When RbLiCo2Br8 in P-1 is calculated with HSE, the computed minimum direct band gap is 1.99 eV.
When LaGaO3 (lanthanum gallate) in P4/mbm is calculated with r²SCAN, the computed minimum direct band gap is 4.12 eV. In the lab, LaGaO3 (orthorhombic perovskite, Pnma) shows a band gap of 4.4 eV.
When Mg2ZnNiO4 in P2/m is calculated with HSE, the computed minimum direct band gap is 4.88 eV.
We ran HSE on MoP2O7 in P21/c and found that its computed minimum direct band gap is 1.93 eV.